First-principles data

## Sn3S5Se (P3m1), P substituting for Se, 1 in 4
PET-OMAD-S+D3(BJ) (machine-learned potential) results
energy of substitution: 1.79 eV

## CdIn2Se4 (P-42m), Cl substituting for Se, 1 in 16
DFT-PBEsol results
energy of substitution: 0.25 eV

## GaBAs2 (R3m), Si substituting for Ga, 1 in 7
DFT-PBEsol results
energy of substitution: 0.78 eV

## TaMoSSe3 (P3m1), As substituting for Se (site 2 of 3), 1 in 12
optB88-vdW results
remark: doubtful: it includes the strain energy of another functional's geometry
energy of substitution: 1.36 eV

## rock-salt InN (Fm-3m), Pb substituting for In, 1 in 16
SevenNet-l3i5 (machine-learned potential) results
energy of substitution: 1.60 eV

## GeSb2Se2Te2 (R3m), Cd on the Sb site (next to 6 Se), 1-in-8 replacement
rev-vdW-DF2 results
remark: doubtful: it includes the strain energy of another functional's geometry
energy of substitution: -0.47 eV

## Sn2PtSe6 (P-3m1), Ga substituting for Sn, 1 in 8
PBE+D3(BJ) results
remark: doubtful
energy of substitution: -0.02 eV

## gamma-TiAl (P4/mmm), Si substituting for Al, 1 in 16
DFT-PBEsol results
energy of substitution: -0.57 eV

## Si2CGe (P3m1), B on the C site, 1-in-9 replacement
DFT (r2SCAN) results
remark: doubtful: it includes the strain energy of another functional's geometry
energy of substitution: -1.59 eV

## calcite-type indium borate, Si on the B site, 1-in-8 replacement
DFT-PBE results
energy of substitution: 2.10 eV

## osmium trioxide (Pm-3m), H on the O site, 1-in-24 replacement
SevenNet-0 (machine-learned potential) results
energy of substitution: 1.03 eV

## PtHgSn (F-43m), Ga substituting for Pt, 1 in 8
SevenNet-0 (machine-learned potential) results
energy of substitution: 0.64 eV